DFT results

formula, space group, case, functional, remark, result
SnCl2, "C2/m, monoclinic", "v_{Cl}⁰ (site 2 of 3), 27-atom cell, Cl-rich growth conditions", SOGGA, doubtful: it includes the strain energy of another functional's geometry, formation energy E_f 2.80 eV
V2IrCo2, "P4/mbm, tetragonal", -, r²SCAN, -, cell volume per atom 12.0 A^3/atom
ZrPd6Au2, C2/m, -, DFT-LDA, -, "near-Fermi-level density of states (DOS, window half-width ≈ 0.4 eV) 0.586 states/eV per atom"
RuRh2 (11-20), "P-3m1, trigonal", slab thickness = 6.7 Å, optB86b-vdW, doubtful: it includes the strain energy of another functional's geometry, E_surf 3.05 J m-2
RhSn4 (110), "I41/acd, tetragonal", slab thickness = 4.4 Å, HSE03, doubtful: it includes the strain energy of another functional's geometry, E_surf 0.69 J m-2
Pt2Ni3Sn4, "P3m1, trigonal", "Ni_{Pt}⁰ (8-fold site), cell size N_atoms = 36", HISS, -, "near-Fermi-level density of states (DOS, window half-width ≈ 0.4 eV) 0.310 states/eV per atom"
LaAuGa2, R-3m, "Ge substituting for Ga, 1 in 16", GGA-PBEsol, -, "near-Fermi-level density of states (DOS, window half-width ≈ 0.4 eV) 0.459 states/eV per atom"
La6NO5 (010), "C2/m, monoclinic", slab thickness = 5.4 Å, BEEF-vdW, doubtful: it includes the strain energy of another functional's geometry, E_surf 1.21 J m-2